Simulation summary

LDA gives In1 N3 Y2 (P-3m1) an average electron effective mass of 0.41 m_0.
PBE gives Ag1 O2 Y1 (R-3m) an average electron effective mass of 0.31 m_0.
rSCAN predicts that Bi6 Se2 Te7 (C2/m) has an average electron effective mass of 0.14 m_0.
PBE gives Al4 Bi2 O9 (Pbam) ((001) plane strained biaxially by +2%, remaining dimensions unchanged) an average electron effective mass of 0.59 m_0.
GFN1-xTB (tight binding) gives Mo1 S3 Se1 W1 (Cm) ((100) plane strained biaxially by -3%, remaining dimensions unchanged) (remark: doubtful) an average electron effective mass of 0.71 m_0.
SCAN predicts that ZrOS (F-43m) has an average electron effective mass of 0.53 m_0.
PBE+D3(BJ) gives Se5 Te1 (C2) ((001) biaxial strain, ε = +2.4%) an average electron effective mass of 0.11 m_0.
PBE predicts that spinel MgGa2O4 (Fd-3m) (-2% biaxial strain in the (001) plane) has an average electron effective mass of 0.28 m_0.
PBEsol predicts that Hg1 Pb1 S1 Se1 (R3m) has an average electron effective mass of 0.21 m_0.
r²SCAN gives ditantalum pentoxide (Cm) (shear strain of +3% between the [100] and [010] directions) an average electron effective mass of 2.29 m_0.
r²SCAN predicts that Pb2ZrSnO6 (I4/m) has an average electron effective mass of 0.32 m_0.
PBEsol predicts that Hg1 Li2 Si1 Te4 (I-42m) (remark: doubtful) has an average electron effective mass of 0.12 m_0.
PBEsol predicts that Ba2 Hf1 O6 Zr1 (Fm-3m) ((001) biaxial strain, ε = -1%) has an average electron effective mass of 0.46 m_0.
r²SCAN predicts that delafossite AgTaN2 (R-3m) (+2% biaxial strain in the (0001) plane) has an average electron effective mass of 0.40 m_0.
PBE gives titanium orthosilicate (Pmma) (remark: doubtful) an average electron effective mass of 1.38 m_0.
TASK gives cubic strontium zirconium trioxide (Pm-3m) an average electron effective mass of 0.53 m_0.